Simulation summary

LAK on r2SCAN geometries gives an O atom (bonded to 2 In, 1 Ga and 1 Zn; 3.57 Å from the defect) at an O vacancy holding two H (charge +2; as one H on metal and a hydroxyl; the missing O was bonded to 1 In, 1 Ga and 1 Zn; nearest metals In at 2.0 Å, Ga at 2.0 Å, Zn at 2.5 Å, Zn at 2.9 Å and Ga at 2.9 Å) in amorphous InGaZnO4 generated with a cooling rate of 3 K/ps (remark: such values missed their lab check; a learned potential made the glass; the sign means little, as η is near 1) an electric quadrupole coupling constant C_Q of the O-17 nucleus of -2.09 MHz.